First-principles data

## amorphous InGaZnO4 of low density (5.53 g/cm³), In atom (neighbours O at 2.02, 2.07, 2.08 and 2.10 Å; nearest metal Zn at 3.20 Å; 4.49 Å from the defect) at an O vacancy holding one H (charge 0; as H on metal; the missing O was bonded to 1 In and 2 Zn; nearest metals Zn at 1.3 Å, Zn at 2.1 Å, In at 2.1 Å, Ga at 3.1 Å and Zn at 3.7 Å)
r2SCAN results
remark: not checked against measurements; a learned potential made the glass; it may ionize in a larger cell; this method's Ga and In couplings were 30 to 70% too small in two measured radicals; the isotropic part lacks core polarization; this form is never the stable one in HSE06
¹¹⁵In isotropic hyperfine coupling constant: 152 MHz
principal ¹¹⁵In hyperfine coupling constant of least magnitude: 150 MHz
¹¹⁵In A-tensor principal value (middle by absolute value): 151 MHz
A_max(¹¹⁵In) (hyperfine principal value of largest magnitude): 155 MHz